DFT results

Au incorporated on the Si sublattice (AuSi) in beta-Si<sub>3</sub>N<sub>4</sub> (net magnetization 0 μB (q = -1), 1 μB (q = -2), metastable geometry for q = -1) was studied in r2SCAN (remark: a lower electronic state was found; such energies were too low in their lab check), where its vertical emission energy if radiative (electron capture at charge -1) equals 2.70 eV, its vertical photoionization energy (electron release from charge -2) equals 3.89 eV, its vertical emission energy if radiative (hole capture at charge -2) equals 1.10 eV and its vertical photoionization energy (hole release from charge -1) equals 2.29 eV.

Y on Hf's site in HfO2 (space group Pca21) (net spin 2 μB at charge +1 and 1 μB at charge 0) was studied in HISS (remark: the same atoms are lower as another defect; such values missed their lab check), where its vertical emission energy if radiative (electron capture at charge +1) equals 4.61 eV and its vertical photoionization energy (hole release from charge +1) equals 2.35 eV.

Within r2SCAN, Pd incorporated on the Si sublattice (PdSi) in alpha-quartz SiO<sub>2</sub> (space group P3<sub>2</sub>21, trigonal) (net magnetization 1 μB (q = -1), 0 μB (q = -2), metastable geometry for q = -2) (remark: a lower electronic state was found; a lower state was found; such energies were too low in their lab check) is found to have a vertical emission energy if radiative (electron capture at charge -1) of 0.82 eV, a vertical photoionization energy (electron release from charge -2) of 3.27 eV, a vertical emission energy if radiative (hole capture at charge -2) of 3.34 eV and a vertical photoionization energy (hole release from charge -1) of 5.78 eV.